Calculated properties

r2SCAN predicts that La2PdSiO6 (space group P1) has an energy of formation of -2.92 eV/atom.